Simulation summary

[r2SCAN+rVV10] tetragonal PbFeSb2Te5 (space group P42/m): magnetic moment = 0.00 μB/atom
[PBE] hexagonal DyPd2B (space group P6222) (remark: 4f moments left out): magnetic moment = 0.00 μB/atom
[r2SCAN+U] Mn2O(SO4) (space group C2/m): magnetic moment = 0.00 μB/atom
[PBE] Ti4Os7Si6 (space group Im-3m): magnetic moment = 0.00 μB/atom
[r2SCAN+rVV10] orthorhombic V2O5 (vanadium(V) oxide) (space group Pnma): magnetic moment = 0.00 μB/atom
[r2SCAN] rhombohedral SrCaPd (space group R3m): magnetic moment = 0.00 μB/atom
[r2SCAN+D4] monoclinic IrTeCl (space group C2/m): magnetic moment = 0.00 μB/atom
[r2SCAN] monoclinic KOsCl6 (space group C2/m): magnetic moment = 0.00 μB/atom